Q: What does r²SCAN+rVV10 give for Pb₄SnS₅ in I4/m, No. 87?
A: The ΔEf is -0.68 eV atom⁻¹.

Task: estimate the DFT (PBEsol) result for In₇N₃P₃As in Cm, No. 8.
Answer: ΔEf -0.01 eV atom⁻¹

Task: estimate the DFT (PBEsol) result for Fr₂Zn₂Te₃ in C2/m, No. 12.
Answer: ΔEf -0.64 eV atom⁻¹

Task: estimate the DFT (PBEsol) result for IrZnGa in P-62m.
Answer: ΔEf -0.29 eV atom⁻¹

Task: estimate the r²SCAN+D3(BJ) result for Cd₄I₅Br₃ in Pm, No. 6.
Answer: ΔEf -1.06 eV atom⁻¹

Q: What does r2SCAN meta-GGA give for IrPTe in Pbca, No. 61?
A: The ΔEf is -0.55 eV atom⁻¹.

Q: What does DFT-LDA give for an atomically thin sheet of Ge₂Bi₂Se₅ in P-3m1, No. 164 (1 layer) (remark: doubtful: it includes the strain energy of another functional's geometry)?
A: The ΔEf is -0.27 eV atom⁻¹.

Task: estimate the DFT (PBEsol) result for Sc₂GeTe₄ in P-1, No. 2 (remark: doubtful: it relaxed to a cell whose proportions differ from the given one's by over 8%).
Answer: ΔEf -0.87 eV atom⁻¹